DFT results

LaThAl3 (Cmcm), interstitial H
functional: r²SCAN
E$_{bind}$ (single H interstitial): 0.99 eV
effective volume of one added hydrogen atom: 1.3 Å^3

SnNiMg(101) surface (Pnma)
functional: RPBE
ΔE_H (RPBE): -0.36 eV
RPBE-calculated adsorption energy E$_{ads}$ for CH$_3$: 0.75 eV
energy of adsorption of H minus that of CH$_3$ using the Hammer–Hansen–Nørskov revised PBE (RPBE) functional: -1.11 eV